DFT results

Zr2CoSi3 in P6_3/mmc by SevenNet-0 (machine-learned potential) → B0 172 GPa
YLu2Sc3Pd6 in Immm, uniaxial [001] strain of -0.5% by BEEF-vdW → DOS near EF (about ±0.4 eV) 0.698 states/eV per atom
Sc4GeTe3 in Pm-3m by r2SCAN+SOC → DOS near EF (about ±0.2 eV) 0.434 states/eV per atom
ordered SrCaMg0.5Cd0.5P2 in Cm, uniaxial [100] strain of -1% by MACE-MPA-0+D3(BJ) (machine-learned potential) → mean atomic volume 24 Å^3/atom
Sr2TiRuO6 in Fm-3m by GGA-PBEsol → mean atomic volume 12 Å^3/atom
MnIr2Al4 in R-3m by GGA-PBEsol → magnetic moment per atom 0.4 μB/atom
KLuTe2 in R-3m by BEEF-vdW → lowest zone-center optical phonon frequency (negative if imaginary) 88.66 cm⁻¹
ReWS3Se in P3m1 by GGA-PBEsol → computed electronic band gap 0.0 eV
CaBiSe2Br in C2/m, -1.5% biaxial strain in the (001) plane by r²SCAN → unit-cell parameter a 13.73 Å, unit-cell edge length b 4.114 Å, c lattice constant 10.66 Å, ρ 5.375 g/cm³, mean nearest-neighbour distance 2.808 Å, minimum distance from Se to its nearest neighbors 2.730 Å
Li2CdSiS2Se2 in C2 by HSE → average nearest-neighbor distance at the 4-coordinate Li site 2.472 Å
ordered Hf0.5Ti0.5SnS4 in C2/m, under biaxial strain of +1.2% in the (001) plane by HSE → distance from Ti to its farthest first-shell neighbor 2.495 Å, lattice strain perpendicular to the (001) planes -0.506 %
Sc4BiS3 in I4/mmm, uniaxial [110] strain of +1% by r²SCAN → unit-cell parameter a 5.496 Å, c lattice constant 10.83 Å, ρ 4.923 g/cm³, mean nearest-neighbour distance 2.639 Å, minimum distance from Bi to its nearest neighbors 2.748 Å, distance from Bi to its farthest first-shell neighbor 2.907 Å
Cs2LiInCl6 in Fm-3m by PET-OMAD-S (machine-learned potential) → B0 23 GPa
Rb2MgGeS4 in I-42m by GGA-PBEsol → mean atomic volume 25 Å^3/atom
MgZn5Se2Te4 in P3m1, under biaxial strain of -2.4% in the (0001) plane by r²SCAN → mean atomic volume 26 Å^3/atom
ordered In0.5Al0.5P in P3m1 by GGA-PBEsol (remark: without LO-TO splitting) → highest-frequency Γ mode without LO–TO splitting 430 cm⁻¹
Rb2GeBr4 in I4/mmm by GGA-PBEsol (remark: without LO-TO splitting) → highest-frequency Γ mode without LO–TO splitting 130 cm⁻¹
LuAuO2 in R-3m by TM → computed direct band gap 2.527 eV
CdMn3Se2Te2 in R3m, under 2 GPa pressure by GGA-PBEsol (remark: not the ground state) → dilatation ΔV/V -4.638 %
MgTl2HfTe4 in P4_2/mcm by vdW-DF2 → ΔEf -0.6 eV atom⁻¹
MnIrO4 in P2/m by r²SCAN (remark: doubtful) → magnetic moment per atom 0.3 μB/atom
C4H6N4O3Se2 in P-1, keeping the C4H6N4O3S2 lattice by r2SCAN+D3(BJ) → hole eff. mass (directional harmonic avg.) 3.942 mₑ
ordered In0.25Al0.75P in P3m1 by SOGGA (remark: doubtful: it includes the strain energy of another functional's geometry) → ΔEf -0.4 eV atom⁻¹
HfIr2Cu in P4/mmm by HSE → computed electronic band gap 0.0 eV